* SiO2/Si3N4 interface, N atom (bonded to 4 Si at 1.84 to 2.01 Å; 4.4 Å from the defect's centre; 5.3 Å into the amorphous Si3N4 from the other interface) at an N vacancy (charge +1; 6.2 Å into the amorphous Si3N4 from the interface) in a stack: PBEsol ΔSCF on HSE06 geometries (remark: atoms' shifts narrowly missed their lab check; one small model of the interface) core-level N 1s binding-energy shift (relative to the same atom without the defect) 1.59 eV, initial-state part of the N 1s shift (relative to the same atom without the defect) 1.92 eV, final-state (screening) part of the N 1s shift (relative to the same atom without the defect) -0.33 eV
* bare Ge(100), with buckled dimers (p(2×2)), N atom (in C2H6N; bonded to 2 C, and to Ge of the surface) of the adsorbed product of the step Ta(NMe2)5 → Ta(NMe2)4* + NMe2*, coverage 0.78 per nm²: HSE06 ΔSCF on r2SCAN+rVV10 geometries (remark: not checked against measurements; the product may have lower forms) core-level N 1s binding-energy shift (relative to N bonded to 2 C and Ta in gaseous Ta(NMe2)5, a mean over 5 such atoms) -0.13 eV
* amorphous HfO2 between TiN(001) electrodes, N atom (bonded to 3 Hf at 2.03 to 2.15 Å and 1 Ti at 2.14 Å; 0.1 Å from the defect's centre; 2.1 Å into the amorphous HfO2 from the electrode's outer plane) at an O vacancy (2.2 Å into the amorphous HfO2 from the electrode's outer plane) in a stack: PBEsol ΔSCF on r2SCAN geometries (remark: atoms' shifts narrowly missed their lab check; one small model of the interface; the stack has a lower, rebuilt form; includes a wider rearrangement of the stack; atoms move off their sites) core-level N 1s binding-energy shift (relative to the same atom without the defect) -0.26 eV, initial-state part of the N 1s shift (relative to the same atom without the defect) -0.80 eV, final-state (screening) part of the N 1s shift (relative to the same atom without the defect) 0.54 eV
* bare m-ZrO2(-111) surface, N atom (bonded to H and 2 C, and to Zr of the surface) of intact adsorbed HNMe2, θ = 0.75 nm⁻²: HSE06 ΔSCF on r2SCAN+rVV10 geometries (remark: not checked against measurements) core-level N 1s binding-energy shift (relative to N bonded to H and 2 C in gaseous HNMe2) 0.25 eV
* wurtzite AlN (P63mc), Sc on Al's site next to a vacancy of N, charge +3, atom: N with 3 Al at 1.88 to 1.89 Å and 1 Sc at 2.00 Å, 2.0 Å from the defect: PBEsol ΔSCF on r2SCAN geometries (remark: such values missed their lab check) core-level N 1s binding-energy shift (relative to the perfect crystal) 1.04 eV
* hydroxylated bixbyite In2O3(111) substrate with 3.4 × 10¹⁴ bridging OH groups/cm², N atom (in C9H17N2Zr; bonded to 2 C and Zr, and to In of the surface) of the adsorbed product of the step O-H* + ZrCp(NMe2)3 → O-Zr(C5H5)(NMe2)2* + HNMe2, θ = 0.56 nm⁻²: HSE06 ΔSCF on r2SCAN+rVV10 geometries (remark: not checked against measurements; the product may have lower forms) core-level N 1s binding-energy shift (relative to N bonded to 2 C and Zr in gaseous ZrCp(NMe2)3, a mean over 3 such atoms) 0.00 eV
* SiO2 on GaN(1-100), N atom (bonded to 1 Si at 1.78 Å and 3 Ga at 1.89 to 1.99 Å; 1.9 Å from the defect's centre; 0.9 Å into the GaN from the interface) at a Ga dangling bond (backed by three N) (charge +1; 1.0 Å into the GaN from the interface) in a stack: PBEsol ΔSCF on HSE06 geometries (remark: atoms' shifts narrowly missed their lab check; one small model of the interface) core-level N 1s binding-energy shift (relative to the mean line inside the GaN without the defect) 0.99 eV, initial-state part of the N 1s shift (relative to the mean line inside the GaN without the defect) 0.67 eV, final-state (screening) part of the N 1s shift (relative to the mean line inside the GaN without the defect) 0.32 eV
* amorphous SiO2 with 4.1 OH per nm², N atom (in C10H31N5Ta; bonded to 2 C and Ta; one of 4 alike) of reacted Ta(NMe2)5 (turned into C10H31N5Ta (with H from the slab, on O)), coverage 0.69 per nm²: PBEsol ΔSCF on r2SCAN+rVV10 geometries (remark: not checked against measurements; one small patch, and a learned potential made the glass; the surface is metastable, as it has a lower form; other products may be lower) core-level N 1s binding-energy shift (relative to N bonded to 2 C and Ta in gaseous Ta(NMe2)5, a mean over 5 such atoms) -0.16 eV